Calculated properties

formula, symmetry, system, functional, remark, result
β-Si3N4(0001) with 6.0 NH2 and 6.0 NH per nm², -, "band of the symmetric N-H stretch of weakly hydrogen-bonded NH2 bonded to Si (2 modes per cell) at the reacting site after the step N-H* + HfI4 → N-HfI3* + HI, 1.5 nm² cell", rev-vdW-DF2, such values missed their lab check in r2SCAN+rVV10; the product may have lower forms, mean harmonic wavenumber weighted by IR intensity 3338 1/cm
gaseous Ta(NEtMe)3, -, name: tris(ethylmethylamido)tantalum, binary-encounter-Bethe (BEB) theory on G0W0 levels//ωB97X-D3(BJ), not checked against measurements, total electron ionization cross section at 50 eV 41.6 Å²; total electron ionization cross section at 70 eV 43.0 Å²; total electron ionization cross section at 100 eV 41.2 Å²; total electron ionization cross section at 200 eV 32.1 Å²; total electron ionization cross section at 500 eV 18.6 Å²; total electron ionization cross section at 1000 eV 11.2 Å²
amorphous oxide of Ga and Zn in the atomic ratio 2:1, -, "O atom (bonded to 3 Ga; 2.83 Å from the defect) at interstitial H (charge +1; as a hydroxyl; nearest metals Ga at 2.4 Å, Zn at 2.4 Å, Ga at 2.6 Å, Ga at 3.1 Å and Ga at 3.3 Å)", LAK on r²SCAN geometries, such values missed their lab check; a learned potential made the glass, ¹⁷O QCC (C_Q) 5.39 MHz
gaseous CFClBr2, -, name: dibromochlorofluoromethane, G0W0@ωB97X-D3(BJ)//ωB97X-D3(BJ), not checked against measurements, "binding energy of occupied level 11, counted from the highest, with levels of like energy grouped 21.6 eV; binding energy of occupied level 12, counted from the highest, with levels of like energy grouped 25.6 eV; binding energy of occupied level 13, counted from the highest, with levels of like energy grouped 28.1 eV; binding energy of occupied level 14, counted from the highest, with levels of like energy grouped 39.4 eV"
anatase-phase TiO2 in which 4 Zn and 8 Ta replace Ti atoms in a cell of 12 formula units, -, "lowest arrangement found, stress-free, space group P-1, the ideal anatase cell's axes a ≤ b, single domain at 0 K and fixed strain", GGA-PBEsol, the same calculation in r2SCAN+rVV10 missed its lab check, average static dielectric constant 21.6; static ε_r (E ∥ a) 19.7; static relative permittivity along the b axis 26.7; static dielectric constant along c 18.5
alpha-quartz germanium oxide, -, "V(Ge)-Hf(Ge), charge -1, spin 1/2, about C1 symmetry, nucleus: Ge with 4 O at 1.73 to 1.85 Å, 2.73 Å from the atom with the most spin", DD-PBE0 on HSE06 geometries, the isotropic part lacks core polarization, a_iso(⁷³Ge) 9.02 MHz; ⁷³Ge dipolar hyperfine constant T (A∥ = a_iso + 2T) 0.27 MHz
monoclinic HfO2, P21/c, "Ca on Hf's site next to W on Hf's site, charge -2, spin 1, about C1 symmetry, nucleus: W with 7 O at 1.97 to 2.21 Å, part of the defect and with the most spin", HSE06 hybrid DFT, -, site spin magnetisation (Voronoi-cell integration) 1.493 electrons; s-projected spin magnetization within the atom's PAW sphere 0.070 electrons; N_p↑ − N_p↓ in the atom's PAW sphere 0.005 electrons; atomic d spin population ρ_d (PAW sphere) 1.418 electrons; N_f↑ − N_f↓ in the atom's PAW sphere 0.001 electrons
amorphous Ga-Zn oxide (Ga:Zn = 5:1), -, "O atom (bonded to 3 Ga; 3.15 Å from the defect) at an O vacancy holding one H (charge +1; as H on metal; the missing O was bonded to 2 Ga and 1 Zn; nearest metals Ga at 2.0 Å, Ga at 2.0 Å, Zn at 2.6 Å, Ga at 3.1 Å and Ga at 3.3 Å)", LAK on r²SCAN geometries, such values missed their lab check; a learned potential made the glass, ¹⁷O QCC (C_Q) 3.97 MHz
single Ag atom adsorbed on a two-monolayer pseudomorphic Ag film on Pt(111), -, -, transition-state theory on PBEsol, "not checked against measurements; the added element's arrangement is assumed; only a scale, as the barrier is under 3 kT", k_hop per path along the easiest direction (T = 25 °C) 2.2e+11 s⁻¹; k_hop per path along the easiest direction (T = 100 °C) 3.1e+11 s⁻¹; k_hop per path along the easiest direction (T = 250 °C) 4.7e+11 s⁻¹; k_hop per path along the easiest direction (T = 400 °C) 5.9e+11 s⁻¹
Al(C2H5)2(hfac) adsorbed on Al/Cu-terminated η2-CuAl(001) (axes b < c < a), -, hfac: hexafluoroacetylacetonate, detailed balance with unit sticking on rev-vdW-DF2, this method missed its lab check on binding energies, log₁₀ of the desorption rate coefficient in s⁻¹ at 200 °C -10.0; log₁₀ of the desorption rate coefficient in s⁻¹ at 300 °C -4.7; log₁₀ of the desorption rate coefficient in s⁻¹ at 400 °C -1.1
silicon-doped AlAs (F-43m) with a dopant concentration of 3.4×10²⁰ atoms/cm³ (1.56% of the aluminum replaced), -, "periodic array of neutral dopants, at the undoped r2SCAN lattice, no spin-orbit coupling", r2SCAN meta-GGA, the same calculation in HSE06 missed its lab check, calculated band gap change of the undoped host at the same electron concentration in a jellium background -0.005 eV; optical mass of the pristine host at the same free-electron density with compensating jellium 0.376 m₀; unscreened plasma frequency of the undoped host with the same number of electrons in a jellium background 1.12 eV
amorphous oxide of In and Zn in the atomic ratio 2:1, -, metal with a share of the trapped electrons at an O vacancy holding one H (charge -1; with two electrons trapped on metals), r2SCAN meta-GGA, "such values missed their lab check, which had only other elements; a learned potential made the glass; most sites may ionize in a larger cell; some sites aren't minima in HSE06; some sites include a lasting rearrangement of the glass; most sites are probably less stable than at charge +1", 16-site mean of the magnitude of C_Q = eQV_zz/h for In-115 bound to 4 O 225 MHz
amorphous InGaZnO_x (In/Ga/Zn molar ratio 1/2/1), -, "O atom (bonded to 3 Ga and 1 Zn at 1.85 to 2.14 Å), defect-free, quenched sample 7", r²SCAN with semicore states, such values missed their lab check; a learned potential made the glass, ¹⁷O QCC (C_Q) -2.35 MHz
Sb(N(CH3)2)3(g) + HCl(g) → Sb(N(CH3)2)2Cl(g) + HN(CH3)2(g), -, -, ωB97X-D3(BJ), -, change in entropy from reactants to products at 298 K and 1 bar 37.5 J/(mol K); ΔZPVE from reactants to products 13.8 kJ/mol
CH3CHOH adsorbed on Ru(0001) precovered with 1.9 (MeCp) per nm², -, 1.59 nm² cell, r²SCAN+rVV10//rev-vdW-DF2, the same calculation in rev-vdW-DF2 missed its lab check on clean surfaces; the clean surface's cell may differ in width, ΔE_ads relative to the clean surface (positive = weaker adsorption) 0.18 eV
PbZrO3, Pbam, "interstitial Ru, in the growth that favours it most, with chemical potentials relative to the elements of 0 eV for Ru", r²SCAN with HSE06 band edges, a lower state may be missing; not checked against measurements, charge-state -2 formation energy (E_F at the VB maximum) 9.41 eV; charge-state -4 formation energy (E_F at the VB maximum) 16.79 eV; E_form (E_F at midgap) 2.43 eV